With a tunnelling model on HSE06 + spin-orbit coupling, we obtain for In for Si in plane 1 (site 1, with 3 Ti and 3 Si as neighbours) at a contact of amorphous Ti0.50Si0.50 on Si, sample 11 a log10(contact resistivity in ohm-cm²) of -8.54.